Task: estimate the r²SCAN+rVV10//rev-vdW-DF2 result for the reaction H2* → 2 H* on Rh(111) precovered with 2.5 MeCp per nm² (A = 1.57 nm²) (remark: the same calculation in rev-vdW-DF2 missed its lab check on clean surfaces' barriers; an adsorbed state may be short-lived; only a state on top of the layer, and a chemisorbed one may have been missed; it may split as it lands; no saddle, as the path falls straight to the products; the slab's lower magnetic state isn't used; the top lies below the separated reactants or products).
Answer: energy of the proposed path's top above the adsorbed reactant -0.16 eV

Q: What does r²SCAN+rVV10//rev-vdW-DF2 give for the reaction SiH2I2* → SiH2I* + I* on Si-terminated C54-TiSi2(111) precovered with 3.9 (Cp) per nm² (A = 1.82 nm²) (remark: the same calculation in rev-vdW-DF2 missed its lab check on clean surfaces' barriers; an adsorbed state may be short-lived; it may split as it lands; the layer has a lower arrangement that the search missed; the barrier may be far too high, as the top wasn't joined to the reactant; no saddle, as the path falls straight to the products)?
A: The energy of the proposed path's top above the adsorbed reactant is 0.84 eV.